Task: estimate the r²SCAN result for orthorhombic Cu₃Ca₂P₄ (space group Ibam).
Answer: occupation n_3d per Cu atom 9.7, Cu 3d-band center vs. EF (occupied states) -3.79 eV, occupation n_3p per P atom 4.2 and P 3p-band center vs. EF (occupied states) -4.13 eV

Task: estimate the r²SCAN result for monoclinic GaZnHf (space group C2/m).
Answer: occupation n_5d per Hf atom 3.3, Hf 5d-band center vs. EF (occupied states) -2.21 eV, occupation n_3d per Zn atom 9.9, Zn 3d-band center vs. EF (occupied states) -7.74 eV, occupation n_4s per Ga atom 1.1 and Ga 4s-band center vs. EF (occupied states) -7.36 eV

Q: What does r²SCAN give for monoclinic Zn₂AuBa₂ (space group C2/m)?
A: The occupation n_5p per Ba atom is 6.0, the Ba 5p-band center vs. EF (occupied states) is -14.20 eV, the occupation n_5d per Au atom is 9.8, the Au 5d-band center vs. EF (occupied states) is -4.76 eV, the occupation n_3d per Zn atom is 10 and the Zn 3d-band center vs. EF (occupied states) is -7.48 eV.

Q: What does r²SCAN give for orthorhombic BiAg₂O₃ (space group Pnna)?
A: The occupation n_2p per O atom is 5.0 and the O 2p-band center vs. EF (occupied states) is -3.73 eV.

Task: estimate the r2SCAN+U result for rhombohedral NpGd₆O₁₂ (space group R3̄).
Answer: occupation n_5f per Np atom 3.5, occupied Np 5f band center relative to the valence band maximum -1.60 eV, occupation n_2p per O atom 4.8 and occupied O 2p band center relative to the valence band maximum -1.92 eV

Q: What does r²SCAN give for orthorhombic Ga₄Pd₄La₃ (space group Immm)?
A: The occupation n_4s per Ga atom is 1.1, the Ga 4s-band center vs. EF (occupied states) is -6.43 eV, the occupation n_4p per Ga atom is 2.0 and the Ga 4p-band center vs. EF (occupied states) is -2.63 eV.

Task: estimate the r²SCAN result for tetragonal Ni₁₅Mn₄Ta (space group P4/mmm).
Answer: occupation n_5d per Ta atom 4.1, Ta 5d-band center vs. EF (occupied states) -3.73 eV, occupation n_3d per Mn atom 5.7, Mn 3d-band center vs. EF (occupied states) -2.61 eV, occupation n_3d per Ni atom 8.8 and Ni 3d-band center vs. EF (occupied states) -2.19 eV

Task: estimate the r²SCAN result for monoclinic SnCu₃Pd₆ (space group P2₁/m).
Answer: occupation n_4d per Pd atom 9.4, Pd 4d-band center vs. EF (occupied states) -2.72 eV, occupation n_3d per Cu atom 9.8, Cu 3d-band center vs. EF (occupied states) -2.07 eV, occupation n_5s per Sn atom 1.3 and Sn 5s-band center vs. EF (occupied states) -8.13 eV

Task: estimate the r²SCAN result for orthorhombic HfLa₂O₅ (space group Cmcm).
Answer: occupation n_2p per O atom 4.8 and occupied O 2p band center relative to the valence band maximum -1.49 eV

Task: estimate the r²SCAN result for monoclinic GaK₃O₃ (space group C2/m).
Answer: occupation n_2p per O atom 5.2 and occupied O 2p band center relative to the valence band maximum -0.97 eV

Q: What does r²SCAN give for HfZrTa2Sn2 (space group I4mm)?
A: The occupation n_5s per Sn atom is 1.3, the Sn 5s-band center vs. EF (occupied states) is -8.24 eV, the occupation n_5p per Sn atom is 3.0 and the Sn 5p-band center vs. EF (occupied states) is -3.03 eV.

Q: What does r²SCAN give for tetragonal Al₇NiY₂ (space group I4₁md)?
A: The occupation n_4d per Y atom is 2.2, the Y 4d-band center vs. EF (occupied states) is -2.39 eV, the occupation n_3d per Ni atom is 9.0, the Ni 3d-band center vs. EF (occupied states) is -2.32 eV, the occupation n_3p per Al atom is 2.3 and the Al 3p-band center vs. EF (occupied states) is -3.56 eV.

Task: estimate the r2SCAN+rVV10 result for monoclinic Sb₂OTe₂ (space group C2/m).
Answer: occupation n_5s per Sb atom 1.8, occupied Sb 5s band center relative to the valence band maximum -8.37 eV, occupation n_5p per Sb atom 2.3, occupied Sb 5p band center relative to the valence band maximum -3.74 eV, occupation n_2p per O atom 5.0 and occupied O 2p band center relative to the valence band maximum -4.47 eV

Q: What does r2SCAN+rVV10 give for tetragonal AlBa₄Sb₄ (space group P4₂/nmc)?
A: The occupation n_5p per Ba atom is 6.0, the Ba 5p-band center vs. EF (occupied states) is -13.20 eV, the occupation n_3p per Al atom is 2.2, the occupation n_5s per Sb atom is 1.7, the Sb 5s-band center vs. EF (occupied states) is -8.17 eV and the occupation n_5p per Sb atom is 4.5.

Q: What does r²SCAN give for zeta phase Zn₁₃Fe?
A: The occupation n_3d per Fe atom is 7.2, the Fe 3d-band center vs. EF (occupied states) is -2.13 eV, the occupation n_3d per Zn atom is 10 and the Zn 3d-band center vs. EF (occupied states) is -7.94 eV.

Task: estimate the r²SCAN result for tetragonal Ga₄ZnMg₅ (space group P4/mmm).
Answer: occupation n_3d per Zn atom 10, Zn 3d-band center vs. EF (occupied states) -7.72 eV, occupation n_4s per Ga atom 1.6, Ga 4s-band center vs. EF (occupied states) -5.98 eV, occupation n_4p per Ga atom 2.8 and Ga 4p-band center vs. EF (occupied states) -3.06 eV

Task: estimate the r²SCAN result for monoclinic FeZr₂Ge₂ (space group C2/m).
Answer: occupation n_4p per Ge atom 3.1 and Ge 4p-band center vs. EF (occupied states) -3.47 eV

Q: What does r²SCAN give for Heusler SnMnCu₂?
A: The occupation n_5p per Sn atom is 3.6 and the Sn 5p-band center vs. EF (occupied states) is -4.27 eV.

Task: estimate the r2SCAN+U+rVV10 result for AuTiF6 (space group C2/m).
Answer: occupation n_5d per Au atom 9.1, occupied Au 5d band center relative to the valence band maximum -2.06 eV, occupation n_3d per Ti atom 1.7, occupied Ti 3d band center relative to the valence band maximum -4.52 eV, occupation n_2p per F atom 5.5 and occupied F 2p band center relative to the valence band maximum -3.69 eV

Task: estimate the r2SCAN+rVV10 result for triclinic C₁₂H₁₄N₂O (space group P1̄).
Answer: occupation n_2p per C atom 2.7, occupied C 2p band center relative to the valence band maximum -5.00 eV, occupation n_1s per H atom 0.6, occupied H 1s band center relative to the valence band maximum -5.30 eV, occupation n_2p per O atom 4.6 and occupied O 2p band center relative to the valence band maximum -4.46 eV

Q: What does r2SCAN+U give for triclinic Ni₃OF₅ (space group P1)?
A: The occupation n_3d per Ni atom is 8.1, the occupied Ni 3d band center relative to the valence band maximum is -2.36 eV, the occupation n_2p per O atom is 4.8, the occupied O 2p band center relative to the valence band maximum is -2.97 eV, the occupation n_2p per F atom is 5.7 and the occupied F 2p band center relative to the valence band maximum is -3.73 eV.

Task: estimate the r²SCAN result for CoNi2CuAl4 (space group R-3m).
Answer: occupation n_3p per Al atom 2.4 and Al 3p-band center vs. EF (occupied states) -4.59 eV

Task: estimate the r²SCAN result for monoclinic KDy(SO₄)₂·H₂O (space group P2₁/c).
Answer: occupation n_3p per S atom 1.2, occupied S 3p band center relative to the valence band maximum -5.98 eV, occupation n_2p per O atom 4.9 and occupied O 2p band center relative to the valence band maximum -2.81 eV

Task: estimate the r2SCAN+rVV10 result for rhombohedral PtY₂Te (space group R3̄m).
Answer: occupation n_5p per Te atom 4.6 and Te 5p-band center vs. EF (occupied states) -3.48 eV

Task: estimate the r²SCAN result for TaCuGaAl (space group Pmmm).
Answer: occupation n_5d per Ta atom 4.5, Ta 5d-band center vs. EF (occupied states) -2.72 eV, occupation n_3d per Cu atom 9.7, Cu 3d-band center vs. EF (occupied states) -3.60 eV, occupation n_4s per Ga atom 1.0 and Ga 4s-band center vs. EF (occupied states) -7.70 eV

Task: estimate the r²SCAN result for monoclinic Ru₂AgBaO₈ (space group C2/m).
Answer: occupation n_4d per Ag atom 9.6, Ag 4d-band center vs. EF (occupied states) -2.89 eV, occupation n_5p per Ba atom 5.9, Ba 5p-band center vs. EF (occupied states) -12.47 eV, occupation n_4d per Ru atom 5.4 and Ru 4d-band center vs. EF (occupied states) -6.34 eV

Q: What does r²SCAN give for monoclinic PdAcKO₃ (space group C2/m)?
A: The occupation n_5f per Ac atom is 0.4, the occupied Ac 5f band center relative to the valence band maximum is -2.48 eV, the occupation n_2p per O atom is 4.8 and the occupied O 2p band center relative to the valence band maximum is -2.75 eV.

Q: What does r²SCAN give for rhombohedral Mn₃CrNb₂ (space group R3̄m)?
A: The occupation n_4d per Nb atom is 4.3, the Nb 4d-band center vs. EF (occupied states) is -2.21 eV, the occupation n_3d per Cr atom is 5.1, the Cr 3d-band center vs. EF (occupied states) is -2.43 eV, the occupation n_3d per Mn atom is 5.8 and the Mn 3d-band center vs. EF (occupied states) is -2.38 eV.

Q: What does r²SCAN give for orthorhombic RhFe₂Cr (space group Pmm2)?
A: The occupation n_3d per Cr atom is 5.0, the Cr 3d-band center vs. EF (occupied states) is -2.46 eV, the occupation n_3d per Fe atom is 6.6, the Fe 3d-band center vs. EF (occupied states) is -3.04 eV, the occupation n_4d per Rh atom is 8.4 and the Rh 4d-band center vs. EF (occupied states) is -3.04 eV.

Task: estimate the r2SCAN+rVV10 result for monoclinic C₁₆H₁₉NO₂ (space group P2₁).
Answer: occupation n_2p per N atom 3.5 and occupied N 2p band center relative to the valence band maximum -3.71 eV

Task: estimate the r²SCAN result for orthorhombic Ru₂La₇Ge₂ (space group Imm2).
Answer: occupation n_4s per Ge atom 1.4, Ge 4s-band center vs. EF (occupied states) -7.96 eV, occupation n_4p per Ge atom 3.0 and Ge 4p-band center vs. EF (occupied states) -1.81 eV

Task: estimate the r2SCAN+rVV10 result for C4H12AgCsN2O8S4 (space group C2/c).
Answer: occupation n_2p per O atom 4.8, occupied O 2p band center relative to the valence band maximum -3.42 eV, occupation n_2p per N atom 4.2, occupied N 2p band center relative to the valence band maximum -3.89 eV, occupation n_1s per H atom 0.6 and occupied H 1s band center relative to the valence band maximum -5.57 eV